Computed values

Al at the (10-12)[1-210] symmetric tilt grain boundary in hcp Ru (substituting on the most compressed Ru site, one solute atom per 0.69 nm²) was studied in r2SCAN (remark: this method missed its lab check), where its segregation energy from a substitutional site in bulk Ru (negative if bound) equals -0.59 eV.